DFT results

crystal	symmetry	method	result
orthorhombic Ag2La2Mg	Immm	r2SCAN	V/N 27.1 Å³/atom
cubic AcLaN3	I213	HSE06	theoretical smallest direct gap 0.83 eV
orthorhombic Ba3O7Ti2	Fmm2	the RPA on formation and cohesion (on PBEsol's orbitals)	cohesive energy in the random-phase approximation 5.84 eV/atom
orthorhombic Fe2HfSi2	Pbcm	PBE	V/N 13.2 Å³/atom